Calculated properties

compound & theory & remark & vibrational specific heat (harmonic, T = 500 K) [J/g·K] & vibrational specific heat (harmonic, T = 600 K) [J/g·K] \\
\hline
a-Hf$_{0.7}$Y$_{0.22}$Sr$_{0.08}$O$_{1.81}$ & r²SCAN+rVV10 & a learned potential made the glass & 0.351 & 0.361 \\